We ran r2SCAN on substitutional Ge on the Si site at the 30° Shockley partial dislocation in silicon (Fd-3m) (Burgers vector 1/6⟨112⟩, line along ⟨110⟩, glide plane (111), core structure: glide set, with its core atoms paired along the line, one defect per 15.4 Å of line) (remark: this method missed its lab check) and found that its binding energy to the dislocation (positive if they attract, Fermi level 0.14 eV above the valence band) is 0.06 eV and its binding energy to the dislocation (positive if they attract, Fermi level 0.73 eV above the valence band) is 0.06 eV.
When the gas-phase reaction HfCpCl3 + SiH(NH2)3 → HfHCpCl2 + SiCl(NH2)3 (second reactant: a molecular model of a hydride on nitride; surface modeled: silicon nitride) is calculated with transition-state theory with Eckart tunneling on ωB97M-V//ωB97X-D3(BJ) (remark: not checked against measurements; another of the model's groups binds in the highest saddle, which may lie too low), the log10 of the rate constant in cm³ molecule⁻¹ s⁻¹ (100 °C, high-pressure limit) is -19.8, the log10 of the rate constant in cm³ molecule⁻¹ s⁻¹ (200 °C, high-pressure limit) is -18.7, the log10 of the rate constant in cm³ molecule⁻¹ s⁻¹ (300 °C, high-pressure limit) is -18.4 and the log10 of the rate constant in cm³ molecule⁻¹ s⁻¹ (400 °C, high-pressure limit) is -18.2.
When the Ge_Zr–O_i complex in monoclinic zirconium dioxide (P21/c) (charge state 0, at the O site coordinated by 4 Zr at 2.15–2.27 Å) is calculated with r2SCAN, the Bader charge of Zr (mean over 2 atoms 3.1 Å from the defect's centre) is 2.67 e, the Bader charge of O (one atom 3.6 Å from the defect's centre) is -1.32 e, the Bader charge of Zr (one atom 3.7 Å from the defect's centre) is 2.66 e, the Bader charge of O (one atom 3.7 Å from the defect's centre) is -1.37 e, the Bader charge of Zr (one atom 3.9 Å from the defect's centre) is 2.66 e and the Bader charge of Zr (one atom 4.0 Å from the defect's centre) is 2.67 e.
When Al substituting for Si at the Σ11 (113)[1-10] symmetric tilt grain boundary in fluorite CoSi2 (one solute atom per 0.94 nm²) is calculated with RPBE (remark: not checked against measurements), the segregation energy from a substitutional site in bulk CoSi2 (negative if bound) (most stable site) is -0.55 eV.
We ran r2SCAN+rVV10//rev-vdW-DF2 on the reaction Ru(chd)(CO)2* → Ru(CO)2* + chd* on Ru(10-11) (chd: 1,3-cyclohexadiene) (remark: the same calculation in rev-vdW-DF2 missed its lab check; only an estimate, as no saddle converged) and found that its activation barrier from the adsorbed reactant is 0.75 eV.
We ran LDA on Si-doped monoclinic Hf0.5Zr0.5O2 (P21/c) with 6.25% of cation sites substituted (epitaxially strained to the (111) plane of the polar phase at +2% biaxial strain, in its own lowest-energy orientation, single Hf15Zr15Si2O64 SQS) (remark: not checked against measurements) and found that its mean static permittivity (at fixed strain) is 19.4, its static permittivity normal to the film (at fixed strain, with its long axis at about 55° to the film's normal, its twofold axis at about 55° to the film's normal and the normal within its obtuse angle) is 20.0, its mean optical permittivity is 5.20, its lowest principal static permittivity (at fixed strain) is 16.1, its middle principal static permittivity (at fixed strain) is 20.7 and its highest principal static permittivity (at fixed strain) is 21.4.
When an O atom (bonded to 2 In, 1 Ga and 1 Zn at 1.88 to 2.27 Å) in amorphous phase of In-Ga-Zn-O with 3:1:2 cation stoichiometry (defect-free quenched configuration #4) is calculated with LAK on r2SCAN geometries (remark: such values missed their lab check; a learned potential made the glass; the sign means little, as η is near 1), the quadrupole coupling C_Q of ¹⁷O is -2.14 MHz.
When F_i in wurtzite cadmium sulphide (P63mc) is calculated with r2SCAN+rVV10, the Bader charge of the F atom (defect charge +1) is -0.67 e and the Bader charge of the F atom (defect charge -1) is -0.82 e.
When a Si atom (bonded to 4 O at 1.61 to 1.65 Å; 0.2 Å into the amorphous SiO2 from the interface) in a stack of amorphous SiO2/amorphous InGaZnO4 heterostructure is calculated with PBEsol ΔSCF on HSE06 geometries (remark: atoms' shifts narrowly missed their lab check; one small model of the interface; the frozen core made Si's shifts 12% too large in test molecules), the core-level Si 2p binding-energy shift (relative to the mean line inside the amorphous SiO2) is -0.21 eV, the initial-state part of the Si 2p shift (relative to the mean line inside the amorphous SiO2) is 0.27 eV and the final-state (screening) part of the Si 2p shift (relative to the mean line inside the amorphous SiO2) is -0.48 eV.
When benzaldehyde adsorbed on non-crystalline Si3N4 with 4.3 surface NH2 and 4.3 surface NH per square nanometer (in-plane cell area 1.16 nm²) is calculated with rev-vdW-DF2//r2SCAN+rVV10 (remark: not checked against measurements; one patch of a glass that a learned potential made; the slab has a lower form), the molecular adsorption energy (negative if bound) is -0.73 eV.
When a 2-atom Ir cluster on TiN(111), with a full layer of NH in the places of the next N is calculated with r2SCAN+rVV10 (remark: an idealized termination; this method missed its lab check; reactions weren't searched for, so a lower one may exist), the energy of a form that breaks surface bonds, relative to the lowest intact form is -2.27 eV.
We ran r2SCAN on the B–vacancy complex in platinum (Fm-3m) (relative to the vacancy-free host, B adjacent to 5 Pt, B2H6 as B source and H2 as by-product) (remark: not checked against measurements; run without spin, though r2SCAN would give the crystal moments) and found that its solution energy (without zero-point energy) is 0.17 eV and its solution energy (with zero-point energy) is -0.17 eV.
When the migration of a lattice Ti atom into a neighboring V_Ti site in pentatitanium trisilicide (P63/mcm) (migration path within the Ti 4d sublattice, length 2.56 Å, fractional vector [0, 0, 0.5]) is calculated with PBEsol + a wind-force scattering model (remark: the same calculation in r2SCAN missed its lab check; may be far off, as the crystal has few carriers; not relaxed in its magnetic state; its sign is often wrong in transition metals), the electron-wind coefficient K, the wind's effective charge times the resistivity (negative if pushed along the electron flow) (current along the jump) is -440 μΩ cm.
When the Al_Cu + H_i defect complex in copper (Fm-3m) (4.00 Å pair in a 108-site cell, 1 host atom common to both first shells, H–Cu coordination number 6) is calculated with r2SCAN, the change in the relaxation volume on pairing is 0.0 Å³, the largest displacement of a host atom is 0.05 Å, the Bader charge of Al is 1.76 e, the shortest Al-Cu distance is 2.52 Å, the displacement of Al off the lattice site is 0.01 Å and the Bader charge of H is -0.28 e.
When Ge(100)-(2×1) with one Cl on each dimer atom and adsorbed SiCl4 (molecularly adsorbed at 0.78 per nm²) is calculated with ωB97M-V//r2SCAN+rVV10 (remark: not checked against measurements), the adsorption energy (negative if bound) is -0.31 eV.
We ran r2SCAN-D4//ωB97X-D3(BJ) on the gas-phase dissociative electron attachment e⁻ + Ru(acac) → Ru + acac⁻ (acac: acetylacetonato) (remark: not checked against measurements; a ground state's spin is unsure; an atom's spin-orbit lowering may be too small) and found that its thermochemical threshold energy at 0 K is 0.70 eV.
When Ti_Si in sinoite (disilicon dinitride oxide) is calculated with DD-RSH-CAM (remark: less sure for a partly filled d or f shell; the host's gap may be too wide; this method missed its lab check), the transition level above valence band (0/-1) is 5.01 eV, the transition level below conduction band (0/-1) is 3.09 eV, the transition level above valence band (-1/-3) is 7.42 eV and the transition level below conduction band (-1/-3) is 0.69 eV.
We ran harmonic transition-state theory on RPBE//rev-vdW-DF2 on the surface reaction Al(C2H5)F2(a) → AlF2(a) + C2H5(a) over Al-terminated TiAl(110) (γ phase) (remark: no saddle was found on the path) and found that its log10 of the forward rate constant in s⁻¹ (200 °C) is 7.4, its log10 of the forward rate constant in s⁻¹ (300 °C) is 8.5, its log10 of the forward rate constant in s⁻¹ (400 °C) is 9.3, its log10 of the backward rate constant in s⁻¹ (300 °C, per site at unit coverages) is 11.6 and its log10 of the reaction probability per collision from the gas (300 °C) is 0.0.
We ran HISS on a V_O + H + F complex near the a-Al2O3/a-InGaZn4O7 interface (0.2 angstroms inside the Al2O3 (amorphous) from interface 1) (remark: one site in one model; the same calculation in HSE06 missed its lab check) and found that its transition level above valence band of amorphous InGaZn4O7 (+2/0) is 3.37 eV.
When the elementary step C2H4* + O* → CH2CH* + OH* on Rh(111) is calculated with harmonic transition-state theory on r2SCAN+rVV10//rev-vdW-DF2 (remark: the same calculation in rev-vdW-DF2 missed its lab check on barriers; the slab's lower magnetic state isn't used), the log10 of the forward rate constant in s⁻¹ (200 °C, per site at unit coverages) is -0.6, the log10 of the forward rate constant in s⁻¹ (300 °C, per site at unit coverages) is 1.7, the log10 of the forward rate constant in s⁻¹ (400 °C, per site at unit coverages) is 3.3 and the log10 of the backward rate constant in s⁻¹ (300 °C, per site at unit coverages) is 2.4.
We ran a collision-limit estimate on PBE0-D3(BJ) on the gas-phase reaction Si(NHMe)(NMe2)3 → Si(NMe2)3 + NHMe (remark: not checked against measurements) and found that its log10 of an upper bound on the high-pressure rate constant in s⁻¹ (200 °C) is -25.4, its log10 of an upper bound on the high-pressure rate constant in s⁻¹ (300 °C) is -17.5 and its log10 of an upper bound on the high-pressure rate constant in s⁻¹ (400 °C) is -11.9.
We ran r2SCAN on TiSi2 (Fddd) (C54 structure, axes b < a < c, in shear on (001) along [110], other stresses relaxed) and found that its true shear stress (at 21% shear strain) is 16.1 GPa, its true shear stress (at 23.6% shear strain) is 16.7 GPa, its true shear stress (at 24.5% shear strain) is 16.6 GPa, its true shear stress (at 25.4% shear strain) is 16.4 GPa, its true shear stress (at 26.2% shear strain) is 15.9 GPa and its true shear stress (at 28% shear strain) is 14.0 GPa.
When gaseous ReO(OH)⁻ (doublet, anion of: hydroxooxorhenium) is calculated with ωB97X-D3(BJ), the shortest Re-O distance (center to ligand) is 1.703 Å, the longest Re-O distance (center to ligand) is 1.922 Å and the O-Re-O angle is 164 degrees.
When an O atom (bonded to 1 In, 1 Ga and 2 Zn; 2.82 Å from the defect) at an O vacancy (charge +2; the missing O was bonded to 1 In, 1 Ga and 1 Zn; nearest metals In at 2.2 Å, Zn at 2.3 Å, Ga at 2.8 Å, Zn at 3.1 Å and Zn at 3.4 Å) in amorphous phase of In-Ga-Zn-O with 1:1:4 cation stoichiometry is calculated with r2SCAN (remark: such values missed their lab check; a learned potential made the glass), the quadrupole coupling C_Q of ¹⁷O is 3.20 MHz and the field-gradient asymmetry η is 0.46.